Within r2SCAN, Pd8SnAs2 [C2/m] is found to have an interband ε2 (3 eV) of 9.5 and an interband ε2 (5 eV) of 6.7.

Within r2SCAN, CaMgZn11 [C2/m] is found to have a plasma frequency of 5.70 eV, a rms Fermi velocity of 8.63 ×10⁵ m/s, a resistivity times mean free path of 13.9 ×10⁻¹⁶ Ω m², a lowest plasma frequency of 5.11 eV, a highest plasma frequency of 6.65 eV and a resistivity times mean free path along best axis of 11.3 ×10⁻¹⁶ Ω m².

Within r2SCAN, monoclinic SrAu4Sn [C2/m] is found to have an absorption of a small sphere in water (400 to 700 nm) of 25 μm²/μm³ and an absorption of a small sphere in water (700 to 1350 nm) of 4.3 μm²/μm³.

Zr2Rh3Pt3 [Pmmm] was studied in r2SCAN (remark: metallic, and in good metals electrons carry most of the heat), where its bulk over shear modulus equals 1.95, its longitudinal sound speed equals 5.30 km/s, its transverse sound speed equals 2.93 km/s, its mean sound speed equals 3.26 km/s, its Debye temperature equals 388 K and its minimum lattice thermal conductivity equals 0.99 W/(m K).

Within r2SCAN, trigonal YCuZnAs2 [P3m1] is found to have a hole mass (in the ab plane) of 0.16 m_e and a hole mass (along c) of 0.48 m_e.

tetragonal CaLa2Mg5 [I4/mmm] was studied in r2SCAN, where its volume equals 28.9 Å³ per atom.

Within r²SCAN+rVV10 shifted to the HSE06 gap, monoclinic C5H9N2O4P [P2_1] is found to have a refractive index at long wavelengths of 1.67, an electronic permittivity of 2.80, a refractive index at 589 nm of 1.71, a birefringence at long wavelengths of 0.162, a birefringence at 589 nm of 0.176 and a Abbe number of 23.

orthorhombic Y6CuZn5 [Cmmm] was studied in r2SCAN, where its states at the Fermi level per eV per atom of its element (Y 4d) equals 1.21, its states at the Fermi level per eV per atom of its element (Cu 3d) equals 0.14 and its states at the Fermi level per eV per atom of its element (Zn 3d) equals 0.019.

Within r2SCAN, Ag6SnF12 [R-3] is found to have a states at the Fermi level of 0.44 per eV per atom.

Within r²SCAN+rVV10, tetragonal Na4PoSe [P4/mmm] is found to have an energy above hull of 20 meV/atom, a cohesive energy of 2.69 eV/atom, a density of 3.54 g/cm³ and a formation energy with spin-orbit coupling of -1.041 eV/atom.

Cs2Li4BiAs [Pmm2] was studied in r²SCAN with spin–orbit coupling, where its valence spin splitting equals 0.00 meV, its valence spin splitting coefficient α equals 0.08 eV Å, its conduction spin splitting equals 8 meV and its conduction spin splitting coefficient α equals 0.27 eV Å.

monoclinic VF5 [P2_1] was studied in r²SCAN+rVV10, where its energy above hull equals 0.0 meV/atom, its cohesive energy equals 4.51 eV/atom and its density equals 3.15 g/cm³.

Within HSE06, monoclinic Ba4AsPBr2 [P2/m] is found to have a calculated band gap of 1.76 eV.

Within r²SCAN shifted to the HSE06 gap, rhombohedral Na2CaPbF6 [R3] is found to have a refractive index at long wavelengths of 1.53, an electronic permittivity of 2.35, a refractive index at 589 nm of 1.55, a birefringence at long wavelengths of 0.004, a birefringence at 589 nm of 0.004 and a Abbe number of 45.

ScZnSn [P63/mmc] was studied in r2SCAN, where its plasma frequency equals 4.18 eV, its rms Fermi velocity equals 5.45 ×10⁵ m/s, its resistivity times mean free path equals 16.5 ×10⁻¹⁶ Ω m², its lowest plasma frequency equals 3.63 eV, its highest plasma frequency equals 5.11 eV and its resistivity times mean free path along best axis equals 12.1 ×10⁻¹⁶ Ω m².

Ag4MgF6 [P4/mnc] was studied in r²SCAN shifted to the HSE06 gap, where its refractive index at 589 nm (across c) equals 1.77 and its refractive index at 589 nm (along c) equals 1.74.